DFT results

HSE06 run on orthorhombic Al2Si6C7O (No. 26) finished: calculated energy band gap = 3.25 eV
r2SCAN run on rhombohedral Pt8Zn (No. 148) finished: density = 19.88 g cm⁻³, signed distance to the hull of all other phases (positive above) = 31 meV atom⁻¹, atomisation energy per atom = 5.37 eV/atom, electronic density of states at the Fermi level N(EF) = 1.31 per eV per atom